When Ca-Ge co-doped wurtzite GaN with 4.17% Ca and 4.17% Ge on the cation sites (0 GPa, Ga₄₄Ca₂Ge₂N₄₈ quasirandom supercell, single configuration) is calculated with r2SCAN+rVV10, the mean Bader charge of Ga is 1.66 e, the mean Bader charge of Ca is 1.44 e, the mean Bader charge of Ge is 2.07 e and the mean Bader charge of N is -1.67 e.
We ran r2SCAN+rVV10 on zinc blende GaN co-doped with 12.5% Ca and 12.5% Sn on the cation sites (0 GPa, Ga₃₆Ca₆Sn₆N₄₈ quasirandom supercell, single configuration) and found that its mean Bader charge of Ga is 1.63 e, its mean Bader charge of Sn is 1.98 e, its mean Bader charge of Ca is 1.45 e and its mean Bader charge of N is -1.65 e.
When (Mg, Ge)-codoped GaN in the rocksalt structure (25% and 25% of cation sites, respectively) (0 GPa, Ga₂₄Mg₁₂Ge₁₂N₄₈ quasirandom supercell, single configuration) is calculated with r2SCAN+rVV10, the mean Bader charge of Ga is 1.74 e, the mean Bader charge of Ge is 2.11 e, the mean Bader charge of Mg is 1.72 e and the mean Bader charge of N is -1.82 e.